DFT results

We ran PBEsol+DMFT on MgNi2O4 (C2/m) and found that its largest paramagnetic-state d-shell local moment at long times is 1.632 μ_B and its maximum instantaneous local moment of a d shell is 1.752 μ_B.
We ran DFT (PBEsol) on a neutral Ge vacancy in hafnium germanide (HfGe) (Fm-3m) (32-atom cell, Ge-rich growth conditions) and found that its ΔEf is 2.62 eV.
We ran r2SCAN+D3(BJ) on substitutional B on the Si site in V2Si2O7 (C2/m) (on 1 of 6 sublattice sites) (remark: doubtful: it includes the strain energy of another functional's geometry) and found that its ΔE_sub is 1.77 eV.
We ran r2SCAN+D3(BJ)-ATM+SOC on substitutional In on the Tl site in CrVO4-type TlPO4 (on 1 of 6 sublattice sites) (remark: doubtful: it includes the strain energy of another functional's geometry) and found that its ΔE_sub is -3.06 eV.